{"formula": "pre-reactive complex for the oxidative addition reaction Rh(CH2CHCH2)(CO) + HI → RhH(CH2CHCH2)I(CO) in the gas phase", "case": "spin multiplicity 1", "xc": "PBE0-D3(BJ)//ωB97X-D3(BJ)", "remark": "not checked against measurements", "enthalpy at 298 K relative to the separated reactants [kJ/mol]": -86.7}
{"formula": "gas-phase reaction W(NtBu)2(NMe2)2 + H2 → W(NtBu)2H(NMe2) + HNMe2", "xc": "ωB97M-V//PBE0-D3(BJ)", "remark": "not checked against measurements", "activation enthalpy at 298 K (one step, from separated reactants) [kJ/mol]": 136.9, "Gibbs energy of activation at 298 K and 1 bar (one step, from separated reactants) [kJ/mol]": 173, "Gibbs energy of activation at 500 K and 1 bar (one step, from separated reactants) [kJ/mol]": 198, "Gibbs energy of activation at 700 K and 1 bar (one step, from separated reactants) [kJ/mol]": 224}
{"formula": "CaPtAl", "sg": "Pnma", "case": "r2SCAN structure, axes b < a < c", "xc": "r2SCAN", "mean Fermi velocity [×10⁵ m/s]": 5.75}
{"formula": "TiCl3* → TiCl2* + Cl* on N/Ti-terminated TiN(100)", "xc": "r2SCAN+rVV10//rev-vdW-DF2", "remark": "this method puts whole depositions too far uphill", "reaction energy (each species adsorbed separately) [eV]": 0.53}
{"formula": "polar orthorhombic Hf0.5Zr0.5O2 with Ge substituting for 6.25% of the cations", "case": "zero stress, one Hf15Zr15Ge2O64 SQS supercell, coherent switching path through the t-phase", "xc": "r2SCAN+rVV10", "remark": "not checked against measurements", "switching barrier [meV per formula unit]": 29.9, "energy of the reversed state relative to the start, with the dopants left in place [meV per formula unit]": 9.8, "spontaneous polarization (half the charge switched along c) [μC/cm²]": 44.9}
{"formula": "polar orthorhombic (Pca21) HfO2 with Mg on 3.12% of the cation sites and compensating vacancies on 1.56% of the O sites", "case": "(001) film at +3% biaxial strain, one quasi-random Hf31MgO63 cell, uniform polarization reversal with the polar and spacer layers swapping roles", "xc": "LDA", "remark": "the same calculation in r2SCAN+rVV10 missed its lab check; real films switch at far lower fields", "intrinsic coercive field from the path's steepest slope (forward) [MV/cm]": 40.6, "intrinsic coercive field from the path's steepest slope (backward) [MV/cm]": 38.4}
{"formula": "diamond-cubic Ge", "sg": "Fd-3m", "case": "substitutional Ni (Ni_{Ge}), total magnetization (μB): 2 for q = 0, 1 for q = -1", "xc": "HSE06", "remark": "the spin is unsure", "mass-weighted displacement ΔQ between the charge states (0/-1) [amu^½ Å]": 3.86, "largest displacement of an atom between the charge states (0/-1) [Å]": 0.22}
{"formula": "reaction chain-C6* → CCCCC* + C* on Si-terminated PtSi(011) (axes b < a < c)", "case": "chain-C6: a chain of bare carbon atoms", "xc": "rev-vdW-DF2", "remark": "this method missed its lab check", "activation barrier from the adsorbed reactant [eV]": 2.60}